Simulation summary

* amorphous Ga-Zn oxide (Ga:Zn = 1:5), O atom (of a hydroxyl; neighbours Zn at 1.97 Å (which has 4 O), Zn at 2.06 Å (3 O), Zn at 2.36 Å (5 O); H at 0.984 Å; 0.98 Å from the defect) at interstitial H (charge -1; as a hydroxyl; nearest metals Zn at 2.5 Å, Zn at 2.6 Å, Zn at 2.7 Å, Zn at 2.8 Å and Zn at 2.9 Å): r²SCAN (remark: such values missed their lab check; a learned potential made the glass; metals trap two of the electrons, and in HSE06 such forms are almost never as stable as charge +1; includes a lasting rearrangement of the glass) ¹⁷O QCC (C_Q) -5.62 MHz, EFG asymmetry parameter η 0.52